Calculated properties

formula  space group  system  method  remark  result
second intermediate in the aqueous cleavage of the Si-O bond of Si(OSiH3)2(OH)-OSiH3 (a cluster model of SiO2) by HF with acetic acid  -  3 further explicit waters, etchant at 1 mol/L, its parts already together, associative path; at this point: adduct  B3LYP-D4/C-PCM  -  Si-O distance (bond to the leaving group) 1.865 Å; Si-F distance (new bond) 1.707 Å; angle between the new bond and the bond to the leaving group 177 degrees
Si-transfer step from adsorbed SiSiSi to the Mo(110) surface, SiSiSi* → Si2* + Si*  -  -  optB88-vdW//rev-vdW-DF2  not checked against measurements  reaction energy (each species adsorbed separately) -0.22 eV
clean Co(0001)  -  tetrakis(dimethylamido)zirconium adsorbed, 0.84 nm² periodic slab model  r2SCAN+rVV10  crowded by its periodic images  change in the cell's dipole moment on adsorption (positive if its positive end points outward) 0.77 e Å; change in work function on adsorption -1.65 eV; zero-point correction to the adsorption energy 0.07 eV; harmonic entropy of adsorption (250 °C, 1 bar) -289 J/(mol K)
bulk LaF3  P-3c1  etch reaction LaF3(s) + CH4(g) → LaF2(CH3)(g) + HF(g)  RPBE//r2SCAN+rVV10  only r2SCAN+rVV10 has a lab check's verdict  overall reaction energy per atom removed 5.17 eV
Pt3 cluster adsorbed on clean GaN(10-10)  -  lowest-energy geometry found, no chemical reaction with the support  PBEsol  the same calculation in r2SCAN+rVV10 missed its lab check; the program warned about an electronic state  binding energy per atom against free atoms (positive if bound) 4.82 eV
PH* dissociation into H* + P* over Si-terminated PtSi(011) (axis order b < a < c)  -  -  rev-vdW-DF2  this method missed its lab check  activation barrier from the adsorbed reactant 0.58 eV
gas-phase dissociative electron attachment e⁻ + BH2(NMe2) → BH2⁻ + NMe2  -  -  CCSD(T)//ωB97X-D3(BJ)  not checked against measurements; a ground state's spin is unsure  thermochemical threshold energy at 0 K 5.42 eV
Al2NiY  Cmcm  after r2SCAN structural relaxation, unit cell with a < c < b  HSE06 + Boltzmann transport with a constant relaxation time  the same calculation in r2SCAN missed its lab check on Hall coefficients for a constant mean free path; a component's sign depends on the scattering that is assumed; so anisotropic that a polycrystal's value can lie far from the mean  ordinary weak-field Hall coefficient at 295 K (negative if electron-like) (field along a) -0.057 ×10⁻¹⁰ m³/C; ordinary weak-field Hall coefficient at 295 K (negative if electron-like) (field along b) 3.06 ×10⁻¹⁰ m³/C; ordinary weak-field Hall coefficient at 295 K (negative if electron-like) (field along c) 3.29 ×10⁻¹⁰ m³/C; ordinary weak-field Hall coefficient at 295 K (negative if electron-like) (averaged over directions) 2.10 ×10⁻¹⁰ m³/C
free pair of neutral helium and molybdenum atoms  -  lowest electronic state found, relative to the separated-atom limit  scalar-relativistic Hartree-Fock  not checked against measurements  interaction energy (0.3 Å apart) 766.8 eV; interaction energy (0.35 Å apart) 548.2 eV; interaction energy (0.4 Å apart) 397.0 eV; interaction energy (0.45 Å apart) 290.6 eV; interaction energy (0.5 Å apart) 215.7 eV; interaction energy (0.6 Å apart) 124.3 eV
gas-phase reaction Al(C2H5)2(EtCp) → Al(C2H5)(EtCp) + C2H5  -  -  a collision-limit estimate on r2SCAN-D4//PBE0-D3(BJ) with Lindemann falloff  not checked against measurements  log10 of an upper bound on the rate constant in s⁻¹ (300 °C, in 100 Pa of N2) -4.3
gas-phase reaction AsH2(OiPr) → AsH2(OH) + propene  -  -  PBE0-D3(BJ)  -  magnitude of the transition state's imaginary frequency 1664 cm-1; C-H distance in the transition state (breaking bond) 1.337 Å; O-C distance in the transition state (breaking bond) 2.005 Å; O-H distance in the transition state (forming bond) 1.296 Å
N vacancy near the interface of Si3N4 deposited on the polar faces of Al0.25Ga0.75N  -  1.4 Å into the Al0.25Ga0.75N from interface 1, the metal face, (0001), of Al0.25Ga0.75N against Si3N4, total charge +2, reaction: H in the N vacancy → the vacancy + H on a nearby anion  HISS  one path at one site in one model; the products have a lower arrangement; not checked against measurements  reverse barrier 1.39 eV; reaction energy (final less initial state) 1.22 eV
Ga atom inserted into amorphous SiO2  -  ground-state site in each structural model, averaged over models  PBEsol on r2SCAN geometries  not checked against measurements; a learned potential made the glass  transition level above valence band (+3/+1) 0.16 eV; transition level above valence band (+1/0) 4.51 eV
bare Cu(111)  -  surface Cu atom (bonded to 9 Cu, and to Cl and Ta of the adsorbate; 0.1 Å above the adsorbate-free surface's top heavy atom) beside intact adsorbed TaCl5, coverage 1.14 per nm²  RPBE ΔSCF on r2SCAN+rVV10 geometries  its lab check passed, but had no case like this  core-level Cu 2p3/2 binding energy (from the Fermi level, calibrated to one measured line) 932.78 eV; core-level Cu 2p3/2 binding-energy shift (relative to the substrate's own line) -0.03 eV
gaseous YCl2(SMe)  -  name: dichloro(methanethiolato)yttrium  ωB97X-D3(BJ)  -  shortest Y-Cl distance (center to ligand) 2.436 Å; longest Y-Cl distance (center to ligand) 2.457 Å; Y-S distance 2.497 Å; Cl-Y-Cl angle 121 degrees; smallest Cl-Y-S angle 117 degrees; largest Cl-Y-S angle 122 degrees
interstitial O at the asymmetric 70° grain boundary (10 -6 -4 1)/(8 -6 -2 -9) in hcp Ru  -  site ranked 85 of 137 from the most stable by a learned potential, 0.99 solute atoms per nm²  r²SCAN  not checked against measurements  segregation energy from its most stable site in bulk Ru (negative if bound) -0.86 eV
gas-phase reaction Ta(NEt)(OiPr)3 → Ta(NEt)(OH)(OiPr)2 + propene  -  -  PBE0-D3(BJ)  not checked against measurements  activation enthalpy at 298 K (one step) 247.9 kJ/mol; activation entropy at 298 K and 1 bar (one step) 11 J/(mol K)
amorphous Si3N4 with 4.3 NH2 and 4.3 NH per nm²  -  reaction C11H19O2* + H2 → Hthd + H* at a full inhibitor layer of 2,2,6,6-tetramethyl-3,5-heptanedione (enol) (bound by Hthd + NH2* → C11H19O2* + NH3; 1.7 per nm²), 1.16 nm² cell, gas at 10 Pa  transition-state theory on ωB97M-V//r2SCAN+rVV10  r2SCAN+rVV10 missed its lab check on layers' densities and losses; its edge-sharing tetrahedra may be unusually reactive; one patch of a glass that a learned potential made; the slab has a lower form  Arrhenius activation energy of desorption of the gaseous product (250 °C) 0.82 eV; log10 of the rate constant of desorption of the gaseous product in s⁻¹ (250 °C) 10.4
a-In–Ga–Zn–O with cation ratio In:Ga:Zn = 1:3:6  -  Ga atom (bonded to 4 O; 3.42 Å from the defect) at an O vacancy (charge 0; the missing O was bonded to 2 Ga and 1 Zn; nearest metals Ga at 1.3 Å, Ga at 1.7 Å, Zn at 2.3 Å, Ga at 3.1 Å and Zn at 3.1 Å)  r²SCAN  such values missed their lab check; a learned potential made the glass  quadrupole coupling C_Q of ⁷¹Ga -11.7 MHz; field-gradient asymmetry η 0.86
gaseous NiCl2(AsH3)  -  name: (arsine)dichloronickel  ωB97X-D3(BJ)  -  Hirshfeld charge on the Ni atom 0.27 e; Hirshfeld charge on each Cl atom -0.29 e; Hirshfeld charge on the arsine ligand 0.31 e; Hirshfeld spin population on the Ni atom 1.61; Hirshfeld spin population on each Cl atom 0.14; Hirshfeld spin population on the arsine ligand 0.12
amorphous InGaZnO4 quenched at 3 K/ps  -  In atom (neighbours O at 2.01, 2.02, 2.13, 2.30 and 2.46 Å; nearest metal Zn at 3.18 Å; 3.83 Å from the defect) at interstitial H (charge +1; as a hydroxyl; nearest metals Ga at 2.3 Å, Ga at 2.7 Å, In at 2.8 Å, Zn at 2.9 Å and In at 3.0 Å)  HSE06 ΔSCF on r2SCAN geometries  not checked against measurements; a learned potential made the glass; includes a lasting rearrangement of the glass; without the cell's charged background, about 0.2 eV higher per unit of positive charge  core-level In 3d binding-energy shift (relative to its element's mean in the defect-free film) 0.01 eV
a-In-Zn-O (In:Zn = 1:2) containing an O_i defect  -  at a site where it rests at charge 0 as a peroxide ion, with O bonded to Zn at 2.00 Å, Zn at 2.07 Å, In at 2.24 Å, and O bonded to In at 2.19 Å, In at 2.51 Å, Fermi level at the conduction band minimum, against ½O2  HSE06 (relaxed in HSE06)  a learned potential made the glass; not checked against measurements, and a related check on crystals missed; one site in one model; a lower form of another sort isn't counted  formation energy (charge -1) 0.56 eV
gas-phase dissociation AlMe(OiPr)⁺ → Al(OiPr) + CH3⁺  -  -  ωB97M-V//ωB97X-D3(BJ)  not checked against measurements  dissociation energy at 0 K 4.85 eV
amorphous-phase In2O3  -  In atom (bonded to 5 O; to 6 O without the defect; 2.66 Å from the defect) at an O vacancy (charge +2; the missing O was bonded to 4 In; nearest metals In at 2.2 Å, In at 2.3 Å, In at 2.3 Å, In at 2.7 Å and In at 3.6 Å)  r²SCAN  such values missed their lab check, which had only other elements; a learned potential made the glass; includes a lasting rearrangement of the glass  quadrupole coupling C_Q of ¹¹⁵In 350 MHz; field-gradient asymmetry η 0.56